First-principles data

DFT-HSE06 run on 3C-SiC (space group #216), migration of the Cl interstitial, path: the lowest for long-range travel, charge +1 (remark: a rival form or path lies close; not checked against measurements) finished: lowest eigenvalue of the saddle-point elastic dipole tensor relative to the orientation-averaged ground state (positive for lattice expansion) = -11.8 eV, second-largest eigenvalue of the migration dipole tensor P_sad − ⟨P_gs⟩, ground state averaged over its orientations, positive sign for dilation = 5.8 eV, highest principal value of the activation elastic dipole tensor (saddle point minus orientation-averaged ground state, positive for expansion) = 10.2 eV
DFT-HSE06 run on rutile SnO2 (space group P42/mnm), Mg migration by the interstitial mechanism, path: the lowest for long-range travel along one line, charge +2 (remark: not checked against measurements) finished: lowest eigenvalue of the saddle-point elastic dipole tensor relative to the orientation-averaged ground state (positive for lattice expansion) = 2.5 eV, second-largest eigenvalue of the migration dipole tensor P_sad − ⟨P_gs⟩, ground state averaged over its orientations, positive sign for dilation = 2.5 eV, highest principal value of the activation elastic dipole tensor (saddle point minus orientation-averaged ground state, positive for expansion) = 2.6 eV
DFT-HSE06 run on hexagonal La₂O₃, migration of the Ni interstitial, path: the lowest for long-range travel within one plane, charge 0 (remark: not checked against measurements) finished: lowest eigenvalue of the saddle-point elastic dipole tensor relative to the orientation-averaged ground state (positive for lattice expansion) = -9.7 eV, second-largest eigenvalue of the migration dipole tensor P_sad − ⟨P_gs⟩, ground state averaged over its orientations, positive sign for dilation = -7.7 eV, highest principal value of the activation elastic dipole tensor (saddle point minus orientation-averaged ground state, positive for expansion) = 0.7 eV
DFT-HSE06 run on wurtzite BeO (space group P63mc), N migration by the vacancy mechanism, path: the lowest for long-range travel within one plane, on O's site, paired with a vacancy of O, charge +1 (remark: a rival form or path lies close; not checked against measurements) finished: lowest eigenvalue of the saddle-point elastic dipole tensor relative to the orientation-averaged ground state (positive for lattice expansion) = -7.3 eV, second-largest eigenvalue of the migration dipole tensor P_sad − ⟨P_gs⟩, ground state averaged over its orientations, positive sign for dilation = 3.8 eV, highest principal value of the activation elastic dipole tensor (saddle point minus orientation-averaged ground state, positive for expansion) = 8.9 eV
DFT-HSE06 run on monoclinic Ga₂O₃, migration of the Li interstitial, path: the lowest for long-range travel along one line, charge +1 (remark: not checked against measurements) finished: lowest eigenvalue of the saddle-point elastic dipole tensor relative to the orientation-averaged ground state (positive for lattice expansion) = -1.1 eV, second-largest eigenvalue of the migration dipole tensor P_sad − ⟨P_gs⟩, ground state averaged over its orientations, positive sign for dilation = -0.7 eV, highest principal value of the activation elastic dipole tensor (saddle point minus orientation-averaged ground state, positive for expansion) = 4.1 eV
DFT-r2SCAN run on wurtzite GaN, migration of the Cr interstitial, path: the lowest for long-range travel within one plane, charge +3 (remark: the supercell may bias an open shell's anisotropy; not checked against measurements) finished: lowest eigenvalue of the saddle-point elastic dipole tensor relative to the orientation-averaged ground state (positive for lattice expansion) = 2.2 eV, second-largest eigenvalue of the migration dipole tensor P_sad − ⟨P_gs⟩, ground state averaged over its orientations, positive sign for dilation = 7.5 eV, highest principal value of the activation elastic dipole tensor (saddle point minus orientation-averaged ground state, positive for expansion) = 12.5 eV
DFT-PBEsol run on cubic Y2O3 (space group Ia-3), As migration by the interstitial mechanism, path: the lowest for long-range travel, charge -1 (remark: a rival form or path lies close; not checked against measurements) finished: lowest eigenvalue of the saddle-point elastic dipole tensor relative to the orientation-averaged ground state (positive for lattice expansion) = -9.1 eV, second-largest eigenvalue of the migration dipole tensor P_sad − ⟨P_gs⟩, ground state averaged over its orientations, positive sign for dilation = -1.9 eV, highest principal value of the activation elastic dipole tensor (saddle point minus orientation-averaged ground state, positive for expansion) = 7.0 eV
DFT-HSE06 run on HfO2 (space group Pca21), W migration by the interstitial mechanism, path: the lowest for long-range travel along one line, charge +2 (remark: not checked against measurements) finished: lowest eigenvalue of the saddle-point elastic dipole tensor relative to the orientation-averaged ground state (positive for lattice expansion) = -24.8 eV, second-largest eigenvalue of the migration dipole tensor P_sad − ⟨P_gs⟩, ground state averaged over its orientations, positive sign for dilation = 6.4 eV, highest principal value of the activation elastic dipole tensor (saddle point minus orientation-averaged ground state, positive for expansion) = 9.7 eV
DFT-PBEsol run on C54-TiSi₂, vacancy-mediated Pd diffusion on the Ti sublattice, path: the lowest for long-range travel (remark: a rival form or path lies close; not checked against measurements) finished: lowest eigenvalue of the saddle-point elastic dipole tensor relative to the orientation-averaged ground state (positive for lattice expansion) = -0.8 eV, second-largest eigenvalue of the migration dipole tensor P_sad − ⟨P_gs⟩, ground state averaged over its orientations, positive sign for dilation = 6.9 eV, highest principal value of the activation elastic dipole tensor (saddle point minus orientation-averaged ground state, positive for expansion) = 18.3 eV
DFT-r2SCAN run on zircon (ZrSiO₄), migration of the B interstitial, path: the lowest for long-range travel along one line, charge +3 (remark: not checked against measurements) finished: lowest eigenvalue of the saddle-point elastic dipole tensor relative to the orientation-averaged ground state (positive for lattice expansion) = -6.2 eV, second-largest eigenvalue of the migration dipole tensor P_sad − ⟨P_gs⟩, ground state averaged over its orientations, positive sign for dilation = 4.7 eV, highest principal value of the activation elastic dipole tensor (saddle point minus orientation-averaged ground state, positive for expansion) = 7.9 eV
DFT-r2SCAN run on hcp Ru (space group P63/mmc), Pd migration by the vacancy mechanism, path: the lowest for long-range travel, on Ru's site, paired with a vacancy of Ru (remark: a rival form or path lies close; the same calculation in PBEsol missed its lab check) finished: lowest eigenvalue of the saddle-point elastic dipole tensor relative to the orientation-averaged ground state (positive for lattice expansion) = 1.4 eV, second-largest eigenvalue of the migration dipole tensor P_sad − ⟨P_gs⟩, ground state averaged over its orientations, positive sign for dilation = 1.8 eV, highest principal value of the activation elastic dipole tensor (saddle point minus orientation-averaged ground state, positive for expansion) = 13.5 eV
DFT-HSE06 run on theta-Al₂O₃, migration of the H interstitial, path: the lowest for long-range travel along one line, charge -1 (remark: not checked against measurements) finished: lowest eigenvalue of the saddle-point elastic dipole tensor relative to the orientation-averaged ground state (positive for lattice expansion) = -9.0 eV, second-largest eigenvalue of the migration dipole tensor P_sad − ⟨P_gs⟩, ground state averaged over its orientations, positive sign for dilation = 3.7 eV, highest principal value of the activation elastic dipole tensor (saddle point minus orientation-averaged ground state, positive for expansion) = 10.0 eV
DFT-r2SCAN run on CuAu-I ordered In₀.₅Ga₀.₅As (space group #115), migration of the Si interstitial, an ordered alloy, path: the lowest for long-range travel within one plane, charge +2 (remark: a rival form or path lies close; not checked against measurements) finished: lowest eigenvalue of the saddle-point elastic dipole tensor relative to the orientation-averaged ground state (positive for lattice expansion) = -3.7 eV, second-largest eigenvalue of the migration dipole tensor P_sad − ⟨P_gs⟩, ground state averaged over its orientations, positive sign for dilation = -1.7 eV, highest principal value of the activation elastic dipole tensor (saddle point minus orientation-averaged ground state, positive for expansion) = 11.9 eV
DFT-HSE06 run on Si-I, migration of the W interstitial, path: the lowest for long-range travel, charge +1 (remark: a change of spin could lower the barrier; the same calculation in r2SCAN missed its lab check) finished: lowest eigenvalue of the saddle-point elastic dipole tensor relative to the orientation-averaged ground state (positive for lattice expansion) = 6.8 eV, second-largest eigenvalue of the migration dipole tensor P_sad − ⟨P_gs⟩, ground state averaged over its orientations, positive sign for dilation = 6.8 eV, highest principal value of the activation elastic dipole tensor (saddle point minus orientation-averaged ground state, positive for expansion) = 7.7 eV
DFT-r2SCAN run on wurtzite ZnO (space group P63mc), C migration by the vacancy mechanism, path: the lowest for long-range travel, on O's site, paired with a vacancy of O, charge 0 (remark: a rival form or path lies close; not checked against measurements) finished: lowest eigenvalue of the saddle-point elastic dipole tensor relative to the orientation-averaged ground state (positive for lattice expansion) = -5.0 eV, second-largest eigenvalue of the migration dipole tensor P_sad − ⟨P_gs⟩, ground state averaged over its orientations, positive sign for dilation = 6.6 eV, highest principal value of the activation elastic dipole tensor (saddle point minus orientation-averaged ground state, positive for expansion) = 10.8 eV
DFT-HSE06 run on monoclinic ZrO₂ (space group #14), vacancy-mediated Cl diffusion on the O sublattice, path: the lowest for long-range travel within one plane, charge +1 (remark: a rival form or path lies close; not checked against measurements) finished: lowest eigenvalue of the saddle-point elastic dipole tensor relative to the orientation-averaged ground state (positive for lattice expansion) = -12.0 eV, second-largest eigenvalue of the migration dipole tensor P_sad − ⟨P_gs⟩, ground state averaged over its orientations, positive sign for dilation = 4.3 eV, highest principal value of the activation elastic dipole tensor (saddle point minus orientation-averaged ground state, positive for expansion) = 15.5 eV